First-principles data

N6 Ta5 V3 (space group C2/m) / PET-OMat-S (machine-learned potential) / frequency of the lowest Γ-point optical mode (negative values denote imaginary frequencies) 82.04 cm^-1
Ag2 Mo1 Ni4 Ti1 (space group P-4m2) / SevenNet-0 (machine-learned potential) / frequency of the lowest Γ-point optical mode (negative values denote imaginary frequencies) 80.68 cm^-1